DFT results

## clean (001) surface of Si0.25Ge0.75, 2×1-reconstructed, band of the bend of SiH bonded to two Ge and Si (the lower in wavenumber of 2 such; one mode per cell) at the reacting site after the step BH3(g) → BH2* + H* (at the two atoms of one dimer (bare Si and bare Si)), supercell cross-section 2.5 nm²
r2SCAN+rVV10 results
remark: the product may have lower forms
band position (harmonic approximation): 562 1/cm
harmonic freq. (deuterated, H → D): 434 1/cm

## otherwise H-covered Si(110), band of the As-H stretch of AsH2 bonded to Ge (one mode per cell) at the reacting site after the step AsH3(g) → AsH2* + H* (at two bonded surface atoms (bare Ge and bare Ge)), 1.3 nm² cell
rev-vdW-DF2 results
remark: the product may have lower forms
band position (harmonic approximation): 2124 1/cm

## indium monophosphide, complex formed by silicon incorporated on the indium sublattice and a phosphorus vacancy defect, charge +1, Cs symmetry, local vibrational mode: the 3rd highest of 5, in a phonon gap
r²SCAN results
remark: its lab check passed, but had no case like this
harmonic wavenumber ν̃: 193 1/cm
harmonic wavenumber for a supercell of 64 lattice sites with single-k-point sampling: 189 1/cm
wavenumber ν̃ in the harmonic approximation (Si-30 replacing Si-28 on the defect's Si site): 191 1/cm

## amorphous SiO2 with 4.1 OH per nm², band of the Si-O stretch of OH bonded to Hf and Si (one mode per cell) at the reacting site before the step (O)2HfCl2* + H2O → (O)2HfCl(OH)* + HCl (earlier: HfCl4 binds at O-H and loses Cl as HCl, then the grafted group loses Cl as HCl to another O-H), 1.5 nm² cell
HSE06-D3(BJ) results
remark: such values missed their lab check in r2SCAN+rVV10; one small patch, and a learned potential made the glass
band position (harmonic approximation): 824 1/cm

## bare Ag(111), band of the antisymmetric C-H stretch of CH3 bonded to Si (6 modes per cell) at the reacting site after the step SiMe3(NMe2) → SiMe3* + NMe2*, 1.2 nm² cell
rev-vdW-DF2 results
remark: such values missed their lab check in r2SCAN+rVV10; the product may have lower forms
intensity-weighted band center in the harmonic approximation: 2984 1/cm

## gallium monophosphide, complex formed by a gallium vacancy defect and an interstitial hydrogen atom, charge -2, C3v symmetry, local vibrational mode: the highest of 3, mainly a stretch of P-H
r²SCAN results
harmonic wavenumber ν̃: 2334 1/cm
harmonic wavenumber for a supercell of 64 lattice sites with single-k-point sampling: 2343 1/cm
harmonic frequency with the defect's H replaced by D: 1677 1/cm

## bare Mo(110) surface, band of the scissor of CH2 bonded to two Mo and N (one mode per cell) at the reacting site after the step NMe2* → MeN=CH2* + H* (earlier: NMe2 is adsorbed alone), supercell cross-section 1.1 nm²
r2SCAN+rVV10 results
remark: such values missed their lab check in r2SCAN+rVV10; the product may have lower forms
band position (harmonic approximation): 1438 1/cm

## zinc-blende Si0.5Ge0.5 [F-43m], complex formed by phosphorus incorporated on the silicon sublattice and an interstitial fluorine atom, an ordered alloy, charge 0, Cs symmetry, local vibrational mode: the 7th highest of 7, in a phonon gap
r²SCAN results
remark: its lab check passed, but had no case like this
harmonic wavenumber ν̃: 261 1/cm

## beta-gallium sesquioxide [C2/m], complex formed by silicon incorporated on the gallium sublattice and an oxygen interstitial, charge -1, at a 4-fold site of Ga, C1 symmetry, local vibrational mode: the highest of 3
HSE06 at r2SCAN's lattice results
remark: its lab check passed, but had no case like this; the structure may be metastable in r2SCAN
harmonic wavenumber ν̃: 935 1/cm

## CaF2 [Fm-3m], O on F's site next to O on F's site, charge +1, D2h symmetry, local vibrational mode: the highest of 2, mainly a stretch of O-O
RPBE at r2SCAN's lattice results
harmonic wavenumber ν̃: 1141 1/cm

## aminated monoclinic HfO2(001), with 3.8 bridging NH2 and 3.8 bridging OH per nm², band of the bend of NH bonded to three Hf (mixed with the twist of NH2 bonded to two Hf; bend of OH bonded to three Hf; the lower in wavenumber of 2 such; 2 modes per cell) at the reacting site after the step N-H* + HfCl4 → N-HfCl3* + HCl, 1.1 nm² cell
GGA-PBEsol results
remark: such values missed their lab check in r2SCAN+rVV10; the product may have lower forms
intensity-weighted band center in the harmonic approximation: 683 1/cm

## β-Si3N4(0001) with NH2 and NH coverages of 6.0 and 6.0 nm⁻², band of the rock of NH2 bonded to Si (3 modes per cell) at the reacting site after the step N-H* + SiMe3(NMe2) → N-SiMe2(NMe2)* + CH4, supercell cross-section 1.5 nm²
rev-vdW-DF2 results
remark: such values missed their lab check in r2SCAN+rVV10; the product may have lower forms
intensity-weighted band center in the harmonic approximation: 880 1/cm

## germanium, complex formed by substitutional nitrogen and an interstitial fluorine atom, at the measured lattice, charge 0, C1 but nearly Cs symmetry, local vibrational mode: the 2nd highest of 4
r²SCAN results
remark: the structure may be metastable in r2SCAN
harmonic wavenumber ν̃: 579 1/cm
harmonic wavenumber for a supercell of 64 lattice sites with single-k-point sampling: 574 1/cm
harmonic vibrational frequency with the defect's ¹⁴N replaced by ¹⁵N: 561 1/cm

## hydroxylated α-Al2O3(0001) (15.3 bridging OH/nm²), band of the symmetric Si-C stretch of CH3 bonded to Si (one mode per cell) at the reacting site before the step O-SiMe3* + ZnEt2 → O-ZnEt* + SiMe3Et (earlier: SiMe3(NMe2) binds at O-H and loses NMe2 as HNMe2), supercell cross-section 1.4 nm²
r2SCAN+rVV10 results
remark: such values missed their lab check in r2SCAN+rVV10
band position (harmonic approximation): 638 1/cm

## 2H-MoS2 [P63/mmc], F on S's site next to N on S's site, 2H polytype, at the measured lattice, charge 0, C3v symmetry, local vibrational mode: the 2nd highest of 3, 2-fold degenerate
RPBE results
harmonic wavenumber ν̃: 599 1/cm

## adsorbate-free rutile SnO2(110), band of the Sn-O stretch of O bonded to Mo and two Sn (3 modes per cell) at the reacting site after the step MoO2Cl2 → MoO2Cl* + Cl*, supercell cross-section 1.3 nm²
r2SCAN+rVV10 results
remark: such values missed their lab check in r2SCAN+rVV10; the product may have lower forms; less sure, as it couples to atoms that were held
intensity-weighted band center in the harmonic approximation: 485 1/cm

## bare Ru(0001), band of the rock of CH2 bonded to C and three Ru (one mode per cell) at the reacting site before the step Et* → CH2=CH2* + H* (earlier: Et is adsorbed alone), 1.0 nm² cell
GGA-PBEsol results
remark: such values missed their lab check in r2SCAN+rVV10
band position (harmonic approximation): 586 1/cm

## bare Ir(111) surface, gain peak (mostly the antisymmetric deformation of CH3 bonded to Ir) in the infrared difference spectrum (after less before, reacting groups only, field normal to the surface, 20 cm-1 line width) of the step Pt(MeCp)Me3 → Pt(MeCp)Me2* + Me*, supercell cross-section 1.0 nm²
r2SCAN+rVV10 results
remark: such values missed their lab check in r2SCAN+rVV10; other bonds also changed, which the equation doesn't show; the product may have lower forms
band position (harmonic approximation): 1417 1/cm

## amorphous InGaZnO4 surface carrying 6.9 × 10¹⁴ OH/cm², band of the O-H stretch of OH bonded to Ga (mixed with the O-H stretch of OH bonded to In and Zr; one mode per cell) at the reacting site after the step O-ZrCl3* + H2O → O-ZrCl2(OH)* + HCl (earlier: ZrCl4 binds at O-H and loses Cl as HCl), supercell cross-section 1.2 nm²
GGA-PBEsol results
remark: such values missed their lab check in r2SCAN+rVV10; one small patch, and a learned potential made the glass; other bonds also changed, which the equation doesn't show; the product may have lower forms
band position (harmonic approximation): 3716 1/cm

## zinc-blende carborundum, complex formed by oxygen incorporated on the carbon sublattice and an interstitial hydrogen atom, 3C polytype, charge +1, C2v symmetry, local vibrational mode: the highest of 3
r²SCAN results
harmonic wavenumber ν̃: 1848 1/cm
harmonic wavenumber for a supercell of 90 lattice sites with single-k-point sampling: 1872 1/cm
harmonic frequency with the defect's H replaced by D: 1330 1/cm

## hydroxyl-terminated bixbyite Y2O3(111) with 3.1 bridging OH groups per square nanometer, band of the rock of CH3 bonded to Si (mixed with the antisymmetric Si-C stretch of CH3 bonded to Si; the 2nd highest in wavenumber of 3 such; 2 modes per cell) at the reacting site after the step O-H* + SiMe3(NMe2) → O-SiMe3* + HNMe2, supercell cross-section 1.9 nm²
r2SCAN+rVV10 results
remark: such values missed their lab check in r2SCAN+rVV10; the product may have lower forms
intensity-weighted band center in the harmonic approximation: 742 1/cm
harmonic freq. (deuterated, H → D): 609 1/cm

## CuAu-I ordered In0.5Ga0.5As, complex formed by silicon incorporated on the indium sublattice and a gallium vacancy defect, In and Ga in alternate (001) planes (the real alloy is mostly random), charge -2, C1 symmetry, local vibrational mode: the highest of 3
RPBE at r2SCAN's lattice results
harmonic wavenumber for a supercell of 64 lattice sites with single-k-point sampling: 379 1/cm

## bare W(110), band of the symmetric Si-C stretch of CH3 bonded to Si and W (one mode per cell) at the reacting site after the step SiMe3(NMe2) → SiMe3* + NMe2*, 1.1 nm² cell
rev-vdW-DF2 results
remark: such values missed their lab check in r2SCAN+rVV10; the product may have lower forms
band position (harmonic approximation): 576 1/cm

## ZrSiO4 [I41/amd], F on O's site next to interstitial H, charge 0, C1 symmetry, local vibrational mode: the 3rd highest of 4, in a phonon gap
r²SCAN results
remark: its lab check passed, but had no case like this
harmonic wavenumber ν̃: 840 1/cm
harmonic frequency with the defect's H replaced by D: 829 1/cm